Crystal  Symmetry  Functional  Calculated energy gap [eV]
Rb2Pu2O5  P4/mmm  r2SCAN+U  1.00
FrCuInF6  Imma  r²SCAN  1.14